When a single V adatom on one-layer WSe$_{2}$ is calculated with r2SCAN+rVV10 (remark: this method missed its lab check on metal adatoms), the adsorption energy relative to the free atom (negative = bound) is -1.535 eV.
When a single nickel atom on the (110) face of copper is calculated with r2SCAN+rVV10 (remark: this method missed its lab check on metal adatoms), the adsorption energy relative to the free atom (negative = bound) is -3.804 eV.